Simulation summary

Crystal, Space group, Functional, Result
cubic GaUF6, #225, r2SCAN+U shifted to the HSE06 gap, onset of direct absorption at 10 per μm 3.68 eV; direct absorption at 589 nm 0.00 per μm; efficiency of an ideal solar cell 0.5 μm thick by direct absorption 0.9 %
C16H12N4O2S, P-1, r2SCAN+rVV10 shifted to the HSE06 gap, onset of direct absorption at 10 per μm 1.31 eV; efficiency of an ideal solar cell 0.5 μm thick by direct absorption 28.7 %
Cs2CuAuCl6, I4/mmm, r2SCAN+rVV10 shifted to the HSE06 gap, onset of direct absorption at 10 per μm 0.91 eV; efficiency of an ideal solar cell 0.5 μm thick by direct absorption 26.3 %
Fr2TlVF6, R-3m, r2SCAN+U shifted to the HSE06 gap, onset of direct absorption at 10 per μm 7.47 eV; direct absorption at 589 nm 0.00 per μm; efficiency of an ideal solar cell 0.5 μm thick by direct absorption 0.1 %
NaBa2NpO6, Fm-3m, r2SCAN shifted to the HSE06 gap, onset of direct absorption at 10 per μm 4.25 eV; direct absorption at 589 nm 0.00 per μm; efficiency of an ideal solar cell 0.5 μm thick by direct absorption 0.4 %
cubic K2ZrTeO6, #225, r2SCAN shifted to the HSE06 gap, onset of direct absorption at 10 per μm 5.90 eV; direct absorption at 589 nm 0.00 per μm; efficiency of an ideal solar cell 0.5 μm thick by direct absorption 0.0 %
cubic Bi3Al5S12, #230, r2SCAN shifted to the HSE06 gap, onset of direct absorption at 10 per μm 3.25 eV; direct absorption at 589 nm 0.00 per μm; efficiency of an ideal solar cell 0.5 μm thick by direct absorption 4.5 %
cubic SrCu3Hf4O12, #204, r2SCAN shifted to the HSE06 gap, onset of direct absorption at 10 per μm 4.05 eV; direct absorption at 589 nm 0.00 per μm; efficiency of an ideal solar cell 0.5 μm thick by direct absorption 0.0 %
langbeinite (K2Mg2(SO4)3), -, r2SCAN shifted to the HSE06 gap, onset of direct absorption at 10 per μm 9.84 eV; direct absorption at 589 nm 0.00 per μm; efficiency of an ideal solar cell 0.5 μm thick by direct absorption 0.0 %
cubic Fr2KScF6, #225, r2SCAN shifted to the HSE06 gap with spin–orbit coupling, onset of direct absorption at 10 per μm 8.90 eV; direct absorption at 589 nm 0.00 per μm; efficiency of an ideal solar cell 0.5 μm thick by direct absorption 0.0 %
cubic KSbO3, #227, r2SCAN shifted to the HSE06 gap, onset of direct absorption at 10 per μm 4.75 eV; direct absorption at 589 nm 0.00 per μm; efficiency of an ideal solar cell 0.5 μm thick by direct absorption 0.1 %
monoclinic AgCrO4, #14, r2SCAN+rVV10 shifted to the HSE06 gap, onset of direct absorption at 10 per μm 1.75 eV; direct absorption at 589 nm 47 per μm; efficiency of an ideal solar cell 0.5 μm thick by direct absorption 25.2 %
cubic KAg3Mg4F12, #204, r2SCAN shifted to the HSE06 gap, onset of direct absorption at 10 per μm 7.37 eV; direct absorption at 589 nm 0.00 per μm; efficiency of an ideal solar cell 0.5 μm thick by direct absorption 0.0 %
Na3OsO5, P3121, r2SCAN shifted to the HSE06 gap, onset of direct absorption at 10 per μm 1.99 eV; direct absorption at 589 nm 33 per μm; efficiency of an ideal solar cell 0.5 μm thick by direct absorption 17.0 %
cubic Rb2MgVF6, #225, r2SCAN+U shifted to the HSE06 gap, onset of direct absorption at 10 per μm 9.59 eV; direct absorption at 589 nm 0.00 per μm; efficiency of an ideal solar cell 0.5 μm thick by direct absorption 0.0 %
cubic Sr2ZrSnO6, #225, r2SCAN shifted to the HSE06 gap, onset of direct absorption at 10 per μm 6.68 eV; direct absorption at 589 nm 0.00 per μm; efficiency of an ideal solar cell 0.5 μm thick by direct absorption 0.0 %